Ru(0001), with a full layer of H in fcc hollows, C atom (in C4H10AlO; bonded to 3 H and C; one of 2 alike) of reacted AlMe2(OiPr) (split into C4H10AlO (on Ru) and CH4 (with H from the slab, with no bond to the surface)), coverage 0.99 per nm² | r2SCAN ΔSCF on r2SCAN+rVV10 geometries (remark: not checked against measurements; other products may be lower) | initial-state part of the C 1s shift (relative to C bonded to 3 H and C in gaseous AlMe2(OiPr), after adding the adsorbate-free surface's work function) 0.84 eV